## Cr3Si-type Nb3Si
r2SCAN results
electronic density of states near the Fermi level (within about 0.2 eV): 1.292 states/eV per atom

## Ti-Pd-In compound TiPdIn (Cmcm), at the lattice parameters of HfPdIn
PBEsol results
electronic density of states near the Fermi level (within about 0.2 eV): 0.919 states/eV per atom
spin polarisation of the electronic states near the Fermi level: -2.41 %
largest local magnetic moment (spin contribution): 0.124 Bohr magnetons
direction-averaged Drude plasma frequency: 3.053 eV
(ρλ)_avg over directions: 15.38 10⁻¹⁶ Ω m²

## RbNaIn2Si2 (rubidium sodium indium silicide) (P4mm)
BEEF-vdW results
electronic density of states near the Fermi level (within about 0.2 eV): 0.195 states/eV per atom

## FeNi3B2 (Fmm2)
PBEsol results
remark: not the ground state
electronic density of states near the Fermi level (within about 0.2 eV): 0.788 states/eV per atom
spin polarisation of the electronic states near the Fermi level: -25.67 %
polycrystalline shear modulus in the Voigt-Reuss-Hill approximation: 116.0 GPa
isotropic Young's modulus in the Voigt–Reuss–Hill (VRH) scheme: 304.2 GPa
largest local magnetic moment (spin contribution): 1.607 Bohr magnetons
ν (Hill average): 0.311

## La2PdSi3 (Pmm2)
TASK results
electronic density of states near the Fermi level (within about 0.2 eV): 0.300 states/eV per atom

## Mn-Rh-Al compound MnRh2Al3 (P4/mmm)
optB88-vdW results
electronic density of states near the Fermi level (within about 0.2 eV): 0.341 states/eV per atom
spin polarisation of the electronic states near the Fermi level: -3.40 %
largest local magnetic moment (spin contribution): 2.313 Bohr magnetons

## TaNb2N3 (tantalum niobium nitride) (Amm2)
optB88-vdW results
electronic density of states near the Fermi level (within about 0.2 eV): 0.090 states/eV per atom

## L12 Pt3Ag
AM05 results
electronic density of states near the Fermi level (within about 0.2 eV): 0.870 states/eV per atom

## La2Al3Ga (Pmm2)
OFR2 results
remark: doubtful
electronic density of states near the Fermi level (within about 0.2 eV): 0.606 states/eV per atom

## V-Ta compound V2Ta3 (R-3m), at the lattice parameters of V2Mo3
GAM results
electronic density of states near the Fermi level (within about 0.2 eV): 1.391 states/eV per atom

## MnFe2 (Cmcm), -1.2% biaxial strain in the (100) plane
PBEsol results
electronic density of states near the Fermi level (within about 0.2 eV): 1.118 states/eV per atom
strain energy Es: 5.744 meV atom⁻¹
mean biaxial stress (tension positive): -8.074 GPa

## Y2NiZn (P4/mmm)
WC results
electronic density of states near the Fermi level (within about 0.2 eV): 0.616 states/eV per atom
average electron speed at the Fermi level: 4.584 10⁵ m/s

## ScGeSe3 (Cmc21), +0.5% biaxial strain in the (010) plane
OFR2 results
electronic density of states near the Fermi level (within about 0.2 eV): 0.261 states/eV per atom

## Hf2CTe (R-3m)
PBEsol results
electronic density of states near the Fermi level (within about 0.2 eV): 0.339 states/eV per atom
average electron speed at the Fermi level: 3.953 10⁵ m/s
polycrystalline shear modulus in the Voigt-Reuss-Hill approximation: 90.60 GPa
isotropic Young's modulus in the Voigt–Reuss–Hill (VRH) scheme: 226.4 GPa
stiffness matrix element C11: 273.1 GPa
stiffness matrix element C12: 72.51 GPa

## VB3 (R-3m), on the lattice of WB3
HSE06 results
electronic density of states near the Fermi level (within about 0.2 eV): 0.305 states/eV per atom

## C11b molybdenum digermanide, +1.5% [001]/[100] shear strain
LDA+SOC results
electronic density of states near the Fermi level (within about 0.2 eV): 0.250 states/eV per atom
average electron speed at the Fermi level: 3.848 10⁵ m/s

## LaYSbO2 (I4mm)
PBEsol results
electronic density of states near the Fermi level (within about 0.2 eV): 0.154 states/eV per atom
direction-averaged Drude plasma frequency: 4.310 eV
ωp (basal plane): 5.275 eV
ħω_p,c: 0.292 eV
(ρλ)_avg over directions: 25.84 10⁻¹⁶ Ω m²
ρλ perpendicular to the c-axis: 17.25 10⁻¹⁶ Ω m²

## MoN (P63/mmc)
r2SCAN+D3(BJ) results
electronic density of states near the Fermi level (within about 0.2 eV): 0.350 states/eV per atom

## Ba-Au-Zn-Sn compound BaAuZn2Sn (I4mm)
vdW-DF-C09 results
electronic density of states near the Fermi level (within about 0.2 eV): 0.376 states/eV per atom

## BaSb (C2/m)
SG4 results
electronic density of states near the Fermi level (within about 0.2 eV): 0.274 states/eV per atom
average electron speed at the Fermi level: 2.821 10⁵ m/s

## TiMo2SiC4 (P3m1)
BEEF-vdW results
electronic density of states near the Fermi level (within about 0.2 eV): 0.250 states/eV per atom

## TiZn2Sb (titanium zinc antimonide) (I-4m2)
rSCAN results
electronic density of states near the Fermi level (within about 0.2 eV): 0.479 states/eV per atom
average electron speed at the Fermi level: 4.029 10⁵ m/s

## Ti-Cu-Al compound TiCuAl (Immm)
vdW-DF-cx results
electronic density of states near the Fermi level (within about 0.2 eV): 0.967 states/eV per atom

## Ag-Zn-Cd compound Ag2ZnCd (I-4m2), at the lattice parameters of Ag2ZnIn
HSE03 results
electronic density of states near the Fermi level (within about 0.2 eV): 0.256 states/eV per atom
average electron speed at the Fermi level: 14.36 10⁵ m/s